Within HSE06-D3(BJ) on r2SCAN+rVV10 geometries, one H2S molecule on free-standing monolayer 1H-MoS2, one-ring hole (three Mo plus three S columns) (remark: r2SCAN+rVV10 missed its lab check on the few such cases measured; the empty sheet may be in a higher spin state; one such state, which may not be the lowest) is found to have an energy of the dissociated, chemisorbed fragments relative to the free molecule of -3.55 eV. Within r2SCAN+rVV10, a single NO molecule on suspended graphene with a one-ring hexavacancy whose 6 edge carbons are substituted by oxygen (remark: r2SCAN+rVV10 missed its lab check on the few such cases measured; only a gas that has settled in a well meets a barrier) is found to have a transition-state energy ETS for crossing the membrane, relative to the free gas of -0.052 eV.